{"compound": "anatase TiO2", "space_group": "I41/amd", "system": "-1.5% uniaxial strain along [100], other dimensions held", "method": "MS0", "median of the optical transition energies [eV]": 6.182, "E_strained − E_unstrained [meV atom⁻¹]": 3.639, "uniaxial stress (+ tensile, − compressive) [GPa]": -5.992}
{"compound": "orthorhombic AsF3", "space_group": "Ama2", "method": "HLE17", "median of the optical transition energies [eV]": 10.25}
{"compound": "HfSi3C4", "space_group": "Amm2", "system": "Amm2 order", "method": "r2SCAN+rVV10", "median of the optical transition energies [eV]": 5.932}
{"compound": "trigonal KNiO6I", "space_group": "P312", "system": "+2.4% uniaxial strain along [0001], other dimensions held", "method": "DFT (r2SCAN)", "median of the optical transition energies [eV]": 3.999, "E_strained − E_unstrained [meV atom⁻¹]": 0.967, "uniaxial stress (+ tensile, − compressive) [GPa]": 1.321}
{"compound": "orthorhombic SO2", "space_group": "Aea2", "system": "+1.6% uniaxial strain along [100], other dimensions held", "method": "r2SCAN+D3(BJ)", "median of the optical transition energies [eV]": 9.474, "E_strained − E_unstrained [meV atom⁻¹]": -0.126, "uniaxial stress (+ tensile, − compressive) [GPa]": 0.316}
{"compound": "tetragonal SnHfSe4", "space_group": "P-42c", "method": "DFT (r2SCAN)", "median of the optical transition energies [eV]": 4.728}
{"compound": "tetragonal MgPb3S2SeTe", "space_group": "I4mm", "system": "-0.8% uniaxial strain along [110]", "method": "DFT (PBEsol)", "median of the optical transition energies [eV]": 2.712, "E_strained − E_unstrained [meV atom⁻¹]": 0.325, "uniaxial stress (+ tensile, − compressive) [GPa]": -0.463}
{"compound": "triclinic CaNbVO6", "space_group": "P-1", "system": "P-1 order with 67% unlike pairs", "method": "DFT (r2SCAN)", "median of the optical transition energies [eV]": 6.726, "energy relative to the Cm ordering [meV atom⁻¹]": -6.244}